Computed values

## amorphous multicomponent oxide with In, Ga and Zn cations in a mole ratio of 2:1:3, Zn atom (bonded to 4 O; to 5 O without the defect; 3.66 Å from the defect) at interstitial H (charge +1; as a hydroxyl; nearest metals Zn at 2.3 Å, In at 2.3 Å, Zn at 2.4 Å, Ga at 2.7 Å and Zn at 3.0 Å)
HSE06 on r2SCAN geometries results
remark: such values missed their lab check; a learned potential made the glass
⁶⁷Zn quadrupole coupling constant (C_Q): -19.6 MHz

## dimolybdenum nitride in No. 141, Co substitutional on Mo, rich limits from the elemental reference phases or the onset of spontaneous vacancy formation, neglecting secondary compound phases
r2SCAN results
remark: not checked against measurements; the host's order may not be its lowest; the perfect host can distort, which makes this less sure; may not be converged with the cell's size
defect formation energy of dissolved Co, Mo-rich chemical potentials, bulk Co reference: 0.00 eV
defect formation energy of dissolved Co, N-rich chemical potentials, bulk Co reference: -0.02 eV

## normal-density SiO₂ continuous random network generated by bond switching, one Ar atom
transition-state theory on rev-vdW-DF2 on r2SCAN+rVV10 geometries results
remark: the same calculation in r2SCAN+rVV10 missed its lab check on average over such films; the glass is a bond-switching model; uncertain by an order of magnitude or more; this model of silica is too open, and so too permeable
5-cell median of log₁₀ permeability at 25 °C in the dilute limit, with permeability in mol·m/(m²·s·Pa): -32.2
5-cell median of log₁₀ permeability at 200 °C in the dilute limit, with permeability in mol·m/(m²·s·Pa): -25.6
5-cell median of log₁₀ permeability at 400 °C in the dilute limit, with permeability in mol·m/(m²·s·Pa): -22.2
5-cell median of log₁₀ permeability at 900 °C in the dilute limit, with permeability in mol·m/(m²·s·Pa): -18.7

## Mg₂Hg in No. 62, crystal structure from r2SCAN, cell edges b, a, c in order of increasing length
LAK + Boltzmann transport with a constant mean free path results
remark: the same calculation in r2SCAN missed its lab check; the mean Hall coefficient's sign depends on the scattering that is assumed
normal Hall coefficient at 295 K (low field along a, negative for n-type conduction): 0.653 ×10⁻¹⁰ m³/C
ordinary Hall coefficient for B ∥ b and ω_cτ ≪ 1 at 295 K (R_H < 0 for electrons): -2.25 ×10⁻¹⁰ m³/C
295 K low-field ordinary Hall coefficient (B along c, electrons negative, holes positive): 0.510 ×10⁻¹⁰ m³/C
direction-averaged ordinary low-field Hall coefficient R_H at 295 K (negative for electrons): -0.362 ×10⁻¹⁰ m³/C

## Si(CH₃)₃(OC(CF₃)(CHC(CF₃)(O))) on a (111)-oriented copper surface
r2SCAN+rVV10//rev-vdW-DF2 results
remark: the same calculation in rev-vdW-DF2 missed its lab check
adsorption energy, with more negative values meaning stronger binding: -1.55 eV
formation energy, gas references CH₄, SiH₄, H₂O, HF and H₂: 9.16 eV

## an isolated pair of neutral Ta and Au atoms, lowest electronic state found, positive if the Au end is positive
scalar-relativistic r2SCAN results
permanent dipole moment (PDM) at R = 1 Å: -1.36 D
permanent dipole moment (PDM) at R = 1.1 Å: -1.72 D
permanent dipole moment (PDM) at R = 1.2 Å: -2.17 D
permanent dipole moment (PDM) at R = 1.3 Å: -1.20 D
permanent dipole moment (PDM) at R = 1.4 Å: -1.66 D
permanent dipole moment (PDM) at R = 1.5 Å: -2.11 D

## germanium in No. 227, Tl_Ge at the ISF on the (111) plane, in the q = -1 charge state
PBEsol on rescaled r2SCAN geometries (VASP) results
remark: not checked against measurements
segregation energy at the site closest to the fault plane (negative = bound): -0.022 eV

## wurtzite AlN doped with 6.25% B on the cation sites, σ = 0, monodomain, single SQS configuration, Al₄₅B₃N₄₈
LDA results
remark: the same calculation in r2SCAN+rVV10 missed its lab check
d33 piezoelectric coefficient: 5.5 pm/V
d31 piezoelectric coefficient: -2.3 pm/V
d15 piezoelectric coefficient: -2.7 pm/V
clamped-film piezoelectric coefficient d33,f along c: 4.15 pm/V

## CH₃CH(CH₃)OH(ads) → CH₃C(CH₃)OH(ads) + H(ads) on the Mo(110) surface
RPBE//rev-vdW-DF2 results
forward activation barrier from the adsorbed reactant: 1.10 eV
transition-state energy relative to the gas-phase reactant: 0.97 eV

## Ru in P63/mmc, cleavage through a sheet of S on Ru sites in the (0001) plane, 3.95 S per nm² or 1 per 4 primitive cells of the plane, neutral cell, cut between atomic planes 2.13 Å apart
RPBE on rescaled r2SCAN geometries results
remark: not checked against measurements
change in work of separation per S solute atom vs. the undoped crystal, without surface relaxation: -2.22 eV
rigid-block cohesive strength estimated at the separation of maximum traction in r2SCAN: 25.9 GPa
relative shift of the maximum traction from the pure-crystal value, estimated at the opening of maximum traction in r2SCAN: -25.7 %

## ScAl7N8 in Cm, Ru on Sc's site, an ordered alloy, with the pure elements as reservoirs
HSE06 results
remark: a hybrid suits this metal reservoir poorly; not checked against measurements
energy of formation for net charge -1 with the electron chemical potential at the VBM: 9.96 eV
energy of formation for net charge -2 with the electron chemical potential at the VBM: 14.28 eV

## amorphous multicomponent oxide with In, Ga and Zn cations in a mole ratio of 2:1:2, O atom (neighbours Zn at 1.92 Å (which has 5 O), In at 2.01 Å (4 O), In at 2.02 Å (5 O); 3.02 Å from the defect) at an O vacancy (charge +1; the missing O was bonded to 2 In and 1 Zn; nearest metals In at 2.0 Å, In at 2.1 Å, Zn at 2.3 Å, Zn at 2.9 Å and Ga at 3.6 Å)
HSE06 on r2SCAN geometries results
remark: a learned potential made the glass; it may ionize in a larger cell; this form is never the stable one in HSE06
spin-up minus spin-down s-electron count in the atomic PAW sphere: 0.005 electrons
atomic p spin population (PAW sphere): 0.034 electrons

## amorphous multicomponent oxide with In, Ga and Zn cations in a mole ratio of 3:1:2, O atom (neighbours Zn at 1.79 Å (which has 3 O), In at 2.06 Å (5 O), In at 2.06 Å (5 O); 3.19 Å from the defect) at an O vacancy (charge +2; the missing O was bonded to 2 In, 1 Ga and 1 Zn; nearest metals In at 2.1 Å, In at 2.3 Å, Ga at 2.4 Å, Zn at 2.9 Å and Ga at 3.3 Å)
LAK on r2SCAN geometries results
remark: such values missed their lab check; a learned potential made the glass; includes a lasting rearrangement of the glass
nuclear quadrupole coupling constant C_Q of ¹⁷O: 4.75 MHz
EFG asymmetry parameter η: 0.27

## gaseous SiCl2, name: silicon dichloride
PBE0-D3(BJ)//ωB97X-D3(BJ) results
vertical ionization potential: 9.93 eV
AIE: 9.46 eV

## pristine RuAl (110) facet, Al atom (bonded to 3 C, and to 2 Ru and Al of the surface) of intact adsorbed AlEt3, adsorbed at an areal density of 1.00/nm²
PBEsol ΔSCF on r2SCAN+rVV10 geometries results
remark: its lab check passed, but had no case like this; its calibration, in a metal, may not carry over
binding energy of the Al 2p3/2 photoemission line (zero at the Fermi level, calibrated using one measured line): 72.26 eV

## rutile tin dioxide, Fe substitutional on Sn, charge +1, spin 3/2, about D2h symmetry, nucleus: O with 1 Fe at 1.93 Å and 2 Sn at 2.12 Å, 1.93 Å from the atom with the most spin, mean of 2 alike
r2SCAN on HSE06 geometries results
remark: the ground state is unsure; the sign means little, as η is near 1
C_Q(¹⁷O): 7.42 MHz

## the gas-phase ion-pair formation e⁻ + GeH2(vinyl) → GeH2⁻ + C2H3⁺ + e⁻
B2GP-PLYP-D3(BJ)//ωB97X-D3(BJ) results
remark: not checked against measurements
E_th (thermochemical, 0 K): 10.16 eV

## theta-aluminum oxide, oxygen–aluminum divacancy, lowest-energy configuration for each charge state
HSE06 results
remark: the supercell may bias an open shell's anisotropy; not checked against measurements
ε(+1/0) − E_VBM at ΔV/V = -1.5% (hydrostatic): 0.788 eV
ε(+1/0) − E_VBM at ΔV/V = +1.5% (hydrostatic): 0.882 eV
ε(+1/0) − E_VBM at -2% biaxial (001) strain: 0.679 eV
ε(+1/0) − E_VBM at +2% biaxial (001) strain: 1.010 eV
defect level E(+1/0) − E_v, uniaxially stressed along [100] to -1% strain: 0.797 eV
defect level E(+1/0) − E_v, uniaxially stressed along [100] to +1% strain: 0.874 eV

## hydroxylated monoclinic HfO2(-111), with 2.3 terminal OH and 2.3 bridging OH per nm², Cl atom (bonded to Hf of the surface) of reacted HfCl4 (split into Cl3Hf (on Hf and O) and Cl (on Hf)), coverage 0.76 per nm²
r2SCAN ΔSCF on r2SCAN+rVV10 geometries results
remark: its lab check passed, but had no case like this; other products may be lower
Cl 2p3/2 core ionization energy (relative to the vacuum level of the surface with no adsorbate, calibrated using one experimental peak): 202.56 eV

## β-Si3N4 in P63/m, Hf on Si's site, net spin 1 μB at charge -1 and 0 μB at charge -2
DD-r2SCAN results
remark: such values missed their lab check
0 K emission peak width (FWHM) for capture of a VBM hole by the -2 charge state: 0.77 eV

## a-HfAl₂O₅, one He atom, bottleneck in one glass cell, saddle-point geometry, ring composition 4 Al + 2 Hf + 6 O, center-to-nearest-atom distance 1.55 Å in the unperturbed host, shortest contact r(He···O) = 2.06 Å
r2SCAN+rVV10 results
remark: a learned potential made the glass
QTAIM charge of He: -0.04 e
largest atomic displacement u_max (glass atoms only): 0.51 Å
E_strain (glass): 0.42 eV

## loss of one Cl atom from adsorbed SiClCH₃ to the surface, forming SiCH₃* and Cl*, on Si-terminated MoSi₂(112) in the tetragonal phase
rev-vdW-DF2 results
d_TS(Si-Cl), breaking bond: 2.30 Å
transition-state imaginary-mode wavenumber with immobile slab atoms, sign dropped: 62 1/cm
net adsorbate charge at the transition state from Bader analysis: -0.18 e
ZPE(TS) − ZPE(reactant state): -0.01 eV

## gaseous GeHEt3, name: triethylgermane
binary-encounter-Bethe (BEB) theory on Hartree-Fock orbitals with an ωB97M-V threshold results
remark: not checked against measurements
total electron-impact ionization cross section Q_ion(70 eV): 20.7 Å²
total electron-impact ionization cross section Q_ion(100 eV): 19.9 Å²
total electron-impact ionization cross section Q_ion(200 eV): 15.5 Å²
total electron-impact ionization cross section Q_ion(500 eV): 8.93 Å²
total electron-impact ionization cross section Q_ion(1000 eV): 5.37 Å²

## electron-induced heterolytic cleavage WH₂Cl → WHCl⁺ + H⁻ in the gas phase
ωB97M-V//ωB97X-D3(BJ) results
remark: not checked against measurements
E_th (thermochemical, 0 K): 10.39 eV

## wurtzite AlN doped with 16.7% Cr on the cation sites, stress-free, Al₄₀Cr₈N₄₈ SQS supercell, one configuration
r2SCAN results
remark: the same calculation in r2SCAN+rVV10 missed its lab check; the gap is narrow, which makes responses unsure
high-frequency dielectric constant perpendicular to the c axis: 6.35
ε_zz^∞ (z ∥ c): 7.33

## gaseous InFI, name: fluoroiodoindium
r2SCAN-D4//ωB97X-D3(BJ) results
remark: not checked against measurements
vertical ionization potential: 8.88 eV
AIE: 8.14 eV
adiabatic EA: 3.12 eV

## H/Si(110) at a coverage of one H on every top-layer Si atom, etch step (*Si)(*SiH)2SiF + HCl(g) → (*SiH)2SiClF + *SiH (HCl breaking the Si-Si back bond), in-plane cell area of 1.25 nm²
r2SCAN+rVV10 results
bond length d_Si–Cl in the product for the bond formed in the reaction: 2.07 Å
bond length d_Si–H in the product for the bond formed in the reaction: 1.50 Å

## reaction Ir(MeCp)(cod)* → Ir(cyclo[CCH2CH2CHCHCH2CH2CH])(MeCp)* + H* on Ir(111) precovered with 0.6 (MeCp) per nm², 1.61 nm² cell, cod: 1,5-cyclooctadiene
RPBE//rev-vdW-DF2 results
remark: the reactant is unbound in this method, so this means little
forward activation barrier from the adsorbed reactant: 1.98 eV

## a shorted capacitor of wurtzite Al0.67Sc0.33N (0001) between Al(111) electrodes, 8 cation planes thick, ordered alloy with zigzag chains of the rarer cation, fcc Al strained to fit the film, abrupt single-domain model, with 1/3 O added for each outermost cation at its top interface, polarized toward the top interface
r2SCAN+rVV10 results
remark: not checked against measurements; an electrode reconstructed
polarisation perpendicular to the film for its central atomic structure at E = 0, relative to the h-BN-like layered phase: 105.9 μC/cm²
electric displacement field at the center of the film: 105.5 μC/cm²
out-of-plane strain at the film center relative to bulk with the same in-plane lattice parameters: -0.1 %

## a-SiO₂/a-InGaZnO₄ stack (model 2), Zn atom (bonded to 4 O at 1.94 to 2.19 Å; 5.4 Å into the amorphous InGaZnO4 from the interface) in a stack
HSE06 ΔSCF results
remark: atoms' shifts narrowly missed their lab check; one small model of the interface
Zn 2p core-level shift with respect to the mean binding energy in the a-InGaZnO₄ interior: 0.70 eV

## electron-impact cracking of TeOF₄ gas to TeF₄⁺ + O + 2e⁻
PBE0-D3(BJ)//ωB97X-D3(BJ) results
remark: not checked against measurements
E_th (thermochemical, 0 K): 13.70 eV

## HZO in No. 7, Ge substitutional on Hf, polar orthorhombic phase, Hf and Zr in alternate (001) planes, charge +1, spin 1/2, about C1 symmetry, nucleus: Hf with 7 O at 2.09 to 2.25 Å, 3.7 Å from the atom with the most spin
PBEsol on HSE06 geometries results
remark: the isotropic part lacks core polarization
A_iso(¹⁷⁷Hf): -9.25 MHz
axial hyperfine constant b of hafnium-177 with A∥ = a + 2b: 0.12 MHz